First-principles data

InGa4AsSb4 (space group Imm2) | HISS+SOC | calculated band gap: 0.74 eV
IrRbPoO$_6$ (space group P312, No. 149) | r2SCAN+rVV10 | calculated band gap: 0.40 eV
Ag$_4$Au$_8$YLa (space group P4/mmm, No. 123) | r2SCAN-L | calculated band gap: 0.00 eV
beta-Hf | LDA (VWN) | calculated band gap: 0.00 eV; vs observed: Hf (hcp, P63/mmc): band gap 0 eV (a metal, no gap)